Calculated properties

Q: What does PBEsol on HSE06 geometries give for the Nᵢ–Hᵢ pair in m-HfO₂ (spin-1/2 center with charge +1 and roughly C1 symmetry) (remark: this charge is never the stable one)?
A: The net spin on all the H atoms is 0.04 electrons, the net spin on all the Hf atoms is 0.01 electrons, the net spin on all the N atoms is 0.55 electrons and the net spin on all the O atoms is 0.40 electrons.

Task: estimate the PBEsol on HSE06 geometries result for a vacancy of Zn next to interstitial H in wurtzite ZnO (space group P63mc) (charge +1, spin 1, about Cs symmetry).
Answer: net spin on all the H atoms 0.00 electrons, net spin on all the O atoms 1.70 electrons and net spin on all the Zn atoms 0.31 electrons